DFT results

1. a Ge dangling bond (backed by two O and one Ge) near the interface of GeO2 on Ge(001) (model 2), 1.1 Å into the amorphous GeO2 from interface 1, total charge 0, reaction: Ge-H + HF → Ge-F + H2: RPBE (remark: one path at one site in one model; not checked against measurements) activation barrier in the forward direction 1.62 eV, activation energy of the reverse reaction 1.20 eV, ΔE_rxn 0.42 eV
2. threefold-coordinated Si atom with one dangling bond and three N neighbours, near the interface between Si3N4 and the polar faces of Al0.25Ga0.75N, 5.1 Å into the amorphous Si3N4 from interface 2, the N face, (000-1), of Al0.25Ga0.75N against Si3N4, total charge 0, reaction: Si-H → bare Si + H on a nearby anion: r2SCAN (remark: one path at one site in one model; not checked against measurements) activation barrier in the forward direction 2.08 eV, activation energy of the reverse reaction 0.62 eV, ΔE_rxn 1.46 eV
3. normal Si–Si bond in the vicinity of the Si0.75Ge0.25(001)/SiO2 interface (Si0.75Ge0.25 at the in-plane lattice constant of Si), 1.5 Å into the Si0.75Ge0.25 from interface 1, total charge 0, reaction: Si-Si + H2 → Si-H + H-Si: HISS (remark: one path at one site in one model; not checked against measurements) activation barrier in the forward direction 1.25 eV, activation energy of the reverse reaction 1.66 eV, ΔE_rxn -0.41 eV
4. missing N atom near the interface of a HfO2 film on GaN(0001), 4.1 Å into the GaN from interface 1, the Ga face, (0001), of GaN against HfO2, total charge +2, reaction: H in the N vacancy → the vacancy + H on a nearby anion: HISS (remark: one path at one site in one model; not checked against measurements) activation barrier in the forward direction 2.64 eV, activation energy of the reverse reaction 1.43 eV, ΔE_rxn 1.20 eV